Computed values

monoclinic ZrHf₂SeS₅ in Cm | DFT-LDA (remark: doubtful: it includes the strain energy of another functional's geometry) | enthalpy of mixing ΔH_mix from the P-31m end members ZrHf₂Se₆ and ZrHf₂S₆ 1.304 meV per atom